First-principles data

Compound, Symmetry, System, Method, Surface formation energy [J/m2]
Ge3S2Se(001), "P2_1/m, no. 11", terminated by S over Ge, r2SCAN+rVV10, 0.30
Cr2O6Te(100), "P4_2/mnm, no. 136", terminated by 3 O over Cr2Te, r2SCAN+U, 1.69